Q: What does LAK with a full core hole on r2SCAN geometries give for an O atom (neighbours In at 2.08 Å (which has 5 O), Zn at 2.11 Å (4 O), In at 2.20 Å (5 O), In at 2.36 Å (6 O); 2.85 Å from the defect) at an O vacancy (charge 0; the missing O was bonded to 2 In and 1 Zn; nearest metals Zn at 1.7 Å, In at 2.1 Å, In at 2.5 Å, Zn at 2.7 Å and In at 3.0 Å) in a-InZnO (In:Zn = 5:1) (1 eV broadening, energy scale calibrated to ZnO's measured peak) (remark: such values missed their lab check; a learned potential made the glass; it may ionize in a larger cell)?
A: The O K-edge absorption threshold (taken at a cross-section of 0.25 Mb) is 531.48 eV, the centroid energy of the O K-edge absorption spectrum between 528 and 548 eV is 538.12 eV, the O K-edge NEXAFS peak position (1st of 3) is 533.4 eV, the energy of the 2nd of 3 maxima in the oxygen K-edge X-ray absorption spectrum is 538.4 eV and the hν at O K-edge XAS peak 3 of 3 is 544.7 eV.

Task: estimate the DFT-HSE06 result for an O vacancy with added H near the interface of SiO2 on the polar faces of 4H-SiC (5.0 Å into the amorphous SiO2 from interface 1, the Si face, (0001), of 4H-SiC against SiO2) (remark: one site in one model; not checked against measurements).
Answer: H binding energy at fixed charge state q = +1 (free-atom reference, positive = bound) 4.21 eV, H binding energy at fixed charge state q = 0 (free-atom reference, positive = bound) 1.85 eV, H binding energy Eb (vs. free atom, positive = bound, EF at the 4H-SiC VBM) 3.59 eV, energy cost of removing the bound H as a free atom with EF at mid-gap of 4H-SiC 2.02 eV and H binding energy relative to the gas-phase atom (positive when bound, electron chemical potential at the 4H-SiC CBM) 1.85 eV

Q: What does DFT-r2SCAN give for interstitial H in amorphous In-Hf-Zn-O with an In:Hf:Zn atomic ratio of 3:1:2 (145-atom sample no. 4, Fermi level at the conduction band minimum, against ½H2) (remark: a learned potential made the glass; the activation energy is too high, to judge by measurements on In-Ga-Zn oxides)?
A: The formation energy of the most stable site plus percolation barrier for migration, charge +1 is 0.33 eV.

Task: estimate the r2SCAN on r2SCAN+rVV10 geometries result for a C atom (bonded to 3 H and Si; one of 3 alike) of intact adsorbed SiMe3Cl on bare Cu(100) (coverage 0.99 per nm²).
Answer: ground-state QTAIM charge of C -0.77 e and difference between the highest and lowest initial-state C 1s shifts of like atoms 0.15 eV